r2SCAN ΔSCF on r2SCAN+rVV10 geometries gives a surface Ru atom (bonded to 6 Al and 4 Ru, and to Sn of the adsorbate; level with the adsorbate-free surface's top heavy atom) beside intact adsorbed SnCl4 on clean RuAl(110) slab (coverage 1.00 per nm²) (remark: its lab check passed, but had no case like this; partly dissociated, with a bond stretched by over 18%; its calibration, in a metal, may not carry over; at best metastable, as a reacted form is lower) a BE(Ru 3d5/2) relative to the Fermi edge with single-line experimental calibration of 278.75 eV.

PBEsol ΔSCF on r2SCAN+rVV10 geometries predicts that a surface Ru atom (bonded to O and 9 Ru, and to 2 C of the adsorbate; 0.9 Å below the adsorbate-free surface's top heavy atom; one of 3 alike) beside intact adsorbed benzene on (2×2)-O/Ru(0001) (0.25 ML, hcp hollow) (coverage 0.99 per nm²) (remark: its lab check passed, but had no case like this) has a BE(Ru 3d5/2) relative to the Fermi edge with single-line experimental calibration of 280.08 eV and a Ru 3d5/2 relative binding energy (substrate line set to zero) of 0.09 eV.